DFT results

compound  space group  functional  enthalpy of mixing ΔH_mix from the F-43m end members BaSrSi and BaSrGe [meV/atom]
Ba2Sr2SiGe  P-4m2  DFT-r2SCAN  -0.017